First-principles data

Cr₅NiS₈ (P-1, No. 2) / HSE06 / calculated band-gap energy: 0.00 eV
PaCrBiO₆ (P-31c, No. 163) / HSE06 / calculated band-gap energy: 1.59 eV
GaInY₄ (P2₁/m, No. 11) / r2SCAN / calculated band-gap energy: 0.00 eV
HfCrLiSe₄ (P2/m, No. 10) / HSE06 / calculated band-gap energy: 1.41 eV
Ir₃Ni₂Co₃ (C2/m, No. 12) / r2SCAN / calculated band-gap energy: 0.00 eV
SnGeTe₂ (R-3m, No. 166) / HSE06 / calculated band-gap energy: 0.43 eV
Ba2SeS (I41/amd) / HSE06 / calculated band-gap energy: 2.92 eV
C₁₂H₂₄Cl₄CuN₆O₈S₂ (P-1, No. 2) / HSE06 / calculated band-gap energy: 3.19 eV
colquiriite-type GaCaLiF₆ / HSE06 / calculated band-gap energy: 9.16 eV
AuRb₈I₄Br₃ (R-3m, No. 166) / r2SCAN+rVV10 / calculated band-gap energy: 4.11 eV
Ga₃AuY₄ (Pmm2, No. 25) / r2SCAN / calculated band-gap energy: 0.00 eV
FeOCl (Pmmn) / HSE06 / calculated band-gap energy: 2.93 eV [measured: band gap = 1.9 eV]